Calculated properties

O_N in Ti3GaN2 [P63/mmc] (1 in every 16 substituted) was studied in GGA-PBEsol, where its density of states within about 0.4 eV of the Fermi level equals 0.477 states/eV per atom.

Within r²SCAN, As_Te in Ag2ZnGeTe4 [I-4] (1 in every 16 substituted) is found to have a lattice constant a of 6.309 Å, a lattice constant c of 12.07 Å, a mean distance from the doped site to its 4 nearest neighbours of 2.482 Å and a change in volume per atom of -1.698 %.

Within r2SCAN+SOC, V_Ca^× in CaTi2Ir2 [I4/mmm] (25-atom host supercell) is found to have a density of states within about 0.4 eV of the Fermi level of 0.640 states/eV per atom.

H_i^× in ordered HfS1.5Se0.5 [P3m1] (24-atom host supercell) was studied in HSE06+D3(BJ), where its calculated gap between filled and empty levels equals 0.000 eV.

Within r2SCAN+rVV10, the (0001) surface of Co2Sn3 [P63/mmc] (18.9 Å film) is found to have a density of states within about 0.2 eV of the Fermi level of 0.650 states/eV per atom.

RbLiWO4 [I-4] was studied in r²SCAN, where its mean electron mass equals 0.68 electron masses.

As_Al in WAlO4 [C2/m] (1 in every 8 substituted) was studied in HSE (remark: doubtful: the cell isn't fully relaxed), where its calculated widest gap near the Fermi level equals 1.529 eV and its calculated gap between filled and empty levels equals 1.529 eV.

Within r2SCAN+rVV10, CoSb2O3Br2 [P-1] (remark: not the ground state) is found to have a volume of 20.2 Å³ per atom.

Mg2IrZn2 [C2/c] was studied in r2SCAN+SOC, where its density of states within about 0.2 eV of the Fermi level equals 0.367 states/eV per atom.

Within optB86b-vdW, V_Ge^× (next to 4 Si) in Ge3Si2C [I-4m2] (54-atom host supercell) is found to have a density of states within about 0.4 eV of the Fermi level of 0.124 states/eV per atom.

In_Pd (4-fold site) in Y2Pd3AgAl4 [C222] (1 in every 9 substituted) was studied in r²SCAN, where its density of states within about 0.4 eV of the Fermi level equals 0.531 states/eV per atom.

Within SevenNet-l3i5 (machine-learned potential), H substituting for O (6-fold site) in BaZrO3 [I4/mcm] (1 in 24) is found to have a substitution energy of 4.44 eV.

Within optB88-vdW, the (100) surface of Sr2TeH2 [I4/mmm] (12.3 Å film) is found to have a calculated smallest direct gap of 0.861 eV.

Within PET-OMAD-S (machine-learned potential), Sr_K (12-fold site) in K3Zn2F7 [I4/mmm] (1 in every 6 substituted) is found to have a substitution energy of -0.91 eV.

Within HSE, Pd_Mg^× in SrMgPdZn [R3m] (32-atom host supercell) is found to have a density of states within about 0.4 eV of the Fermi level of 0.387 states/eV per atom.

A free-standing 2D crystal of VPt3S3Se5 [Cm] (2 monolayers) was studied in r2SCAN+D3(BJ), where its largest spin moment on one atom equals 1.272 μB.

Within GGA-PBEsol, V_In^× (site 4 of 6) in In6P3AsSb2 [Pm] (24-atom cell, μi = μi(pure element)) is found to have a defect formation energy of 2.72 eV.

Within r2SCAN+SOC, TiRuRhIn [F-43m] (remark: doubtful: it includes the strain energy of another functional's geometry) is found to have an energy of formation of -0.67 eV per atom.

TaSe2 [C2/m] was studied in HSE12, where its calculated band gap equals 0.00 eV. In experiments on TaSe2 (2H, P63/mmc), the band gap is 0 eV (a metal, no gap).

Within GAM, Sc5Bi3SbTe [Cm] is found to have a density of states within about 0.4 eV of the Fermi level of 0.376 states/eV per atom.

Se_O (site 1 of 2) in Rh2O3(II) (1 in every 24 substituted) was studied in HSE, where its calculated widest gap near the Fermi level equals 2.173 eV and its calculated gap between filled and empty levels equals 2.173 eV. When undoped Rh2O3 (Rh2O3-I, corundum, R-3c) is measured, the optical gap is 1.22 eV (indirect, weak transition near 830 nm, reflectance).

CaMg2CdTe2Se2 [I4/mmm] was studied in GGA-PBEsol, where its elastic Debye temperature equals 277.9 K.

Within r²SCAN, ScCo6Ge6 [P6/mmm] is found to have a lattice constant a of 5.001 Å, a lattice constant c of 7.690 Å, a density of 8.317 g/cm³, a mean distance to the nearest neighbour of 2.429 Å and a shortest distance between two atoms of 2.404 Å. Measurements on ScCo6Ge6 (P6/mmm) find a = 5.056, c = 7.799 Å (HfFe6Ge6 type).

Within HSE, the (010) facet of SrGaSb [Pnma] (d_slab = 9.7 Å) is found to have a calculated band gap of 0.22 eV.